Simulation summary

Within vdW-DF3-opt1, NaLiBeGeSe₄ [I-4] (-1% [001] uniaxial strain) is found to have a computed band gap of 2.05 eV. In the lab, unstrained TiO2 (anatase, I41/amd) shows a hole mass of 0.8 m_e (298 K). Within GFN1-xTB (tight binding), brookite (titanium dioxide) (+0.75% [100] uniaxial strain) is found to have a hole mass (harmonic mean over directions) of 3.135 m_e, an energy relative to the unstrained cell of 0.271 meV/atom and a uniaxial stress, positive in tension of 1.090 GPa. Within G0W0+BSE, ScNbO4 [Cmmm] (+1.6% uniaxial strain along [100]) is found to have a binding energy of the lowest direct exciton of 0.574 eV and a refractive index at 589 nm with excitons of 2.389. americium triiodide (AmI₃) [P6₃/m] was studied in PBEsol+SOC, where its largest spin moment on one atom equals 5.899 μB and its largest orbital moment on one atom, in size equals 1.287 μB. Within N12-SX, W3Se2Te4 [P-6m2] (-1% biaxial strain in the (0001) plane) is found to have a computed smallest direct gap of 0.828 eV. Within DFT-r2SCAN, SrGeH₆ [Fm-3m] is found to have a mean electron effective mass of 0.38 m_e. Within PBE0, MgCd₂HgS₄ [P3m1] (cell parameters taken from MgCd₂HgSe₄) is found to have a computed smallest direct gap of 2.129 eV. Within B3LYP, Cd₂Zn₃S₃Te₂ [R3m] is found to have a computed band gap of 1.54 eV.